At the r²SCAN on HSE06 geometries level, a lithium–nitrogen defect pair (LiZn–NO) in IGZO (space group #10) (Ga and Zn ordered in rows, charge +3, spin 1/2, on the O site with 2 Ga and 2 Zn at a mean 1.99 Å, about C1 symmetry, nucleus: N with 2 O at 1.32 to 1.38 Å and 1 Li at 1.86 Å, part of the defect and with the most spin) shows a ¹⁴N nuclear quadrupole coupling constant of 5.24 MHz and a local spin population from Voronoi analysis of 0.605 electrons.